Simulation summary

crystal & symmetry & functional & remark & hole effective mass m$_h$* harmonically averaged over directions [mₑ] \\
\hline
Ti$_2$LaKO$_6$ & No. 25 & GGA-PBE & doubtful & 1.166 \\
TiHfLaLiO$_6$ & No. 216 & r²SCAN & doubtful & 1.413 \\